| compound | symmetry | system | theory | remark | result |
|---|---|---|---|---|---|
| V<sub>12</sub>Al<sub>3</sub>Sn | Pmmm | neutral vanadium monovacancy (v<sub>V</sub>) (site 1 of 5), 32-atom cell, μ<sub>i</sub> = μ<sub>i</sub>(pure element) | r2SCAN+SOC | doubtful: it includes the strain energy of another functional's geometry | defect formation energy 2.56 eV |
| In<sub>3</sub>GaPSb<sub>3</sub> | Cm | (0 1 0)-oriented surface, 11.1 Å thick | r²SCAN | - | theoretical smallest direct gap 0.946 eV |